First-principles data

amorphous SiO2 with 4.1 OH/nm², reaction OH* + PhSH → SPh* + H2O (PhSH = benzenethiol), 1.45 nm² cell, gas at 10 Pa by transition-state theory on optB88-vdW//r2SCAN+rVV10 (remark: r2SCAN+rVV10 missed its lab check on sticking probabilities; one patch of a glass that a learned potential made; the slab has a lower form) -> Arrhenius parameter Ea for the rate constant from the adsorbed state at 250 °C 1.90 eV, log10 of the forward rate constant from the adsorbed state (s⁻¹) at 250 °C -7.2, log10 of the backward rate constant (s⁻¹) at 250 °C 1.9, log10 of the reaction probability per impingement at T = 250 °C -14.6